Calculated properties

* bare anatase TiO2(101), surface Ti atom (bonded to 5 O, and to Cl of the adsorbate; 0.6 Å below the adsorbate-free surface's top heavy atom) beside reacted SiHCl3 (split into Cl2HSi (on O and Ti) and Cl (on Ti)), coverage 0.86 per nm²: PBEsol ΔSCF on r2SCAN+rVV10 geometries (remark: its lab check passed, but had no case like this; its calibration, in a metal, may not carry over; other products may be lower; less sure for a transition metal in a compound) core-level Ti 2p3/2 binding energy (from the vacuum level of the adsorbate-free surface, calibrated to one measured line) 463.14 eV
* bare Ti(0001) surface, surface Ti atom (bonded to H and 9 Ti, and to O of the adsorbate; 0.1 Å above the adsorbate-free surface's top heavy atom; one of 2 alike) beside reacted EtOH (split into C2H5O (on Ti) and H (on Ti)), adsorbed at an areal density of 0.84/nm²: PBEsol ΔSCF on r2SCAN+rVV10 geometries (remark: its lab check passed, but had no case like this; other products may be lower) core-level Ti 2p3/2 binding energy (from the Fermi level, calibrated to one measured line) 453.92 eV, core-level Ti 2p3/2 binding-energy shift (relative to the substrate's own line) 0.18 eV
* bare TiSi2 (001) substrate (C54 phase), surface Ti atom (bonded to 8 Si, and to F of the adsorbate; 0.1 Å above the adsorbate-free surface's top heavy atom; one of 2 alike) beside intact adsorbed TiF4, adsorbed at an areal density of 0.64/nm²: r2SCAN ΔSCF on r2SCAN+rVV10 geometries (remark: its lab check passed, but had no case like this; the thin slab distorts; the surface is metastable, as it has a lower form; its calibration, in a metal, may not carry over) core-level Ti 2p3/2 binding energy (from the Fermi level, calibrated to one measured line) 454.28 eV
* (111) surface of TiN with a full NH overlayer where the next nitrogen layer would lie, surface Ti atom (bonded to 3 N, and to F of the adsorbate; 0.7 Å above the adsorbate-free surface's top heavy atom) beside adsorbed atomic F, adsorbed at an areal density of 1.08/nm²: RPBE ΔSCF on r2SCAN+rVV10 geometries (remark: its lab check passed, but had no case like this; an idealized termination; its calibration, in a metal, may not carry over; a bond of the surface opens) core-level Ti 2p3/2 binding energy (from the Fermi level, calibrated to one measured line) 455.74 eV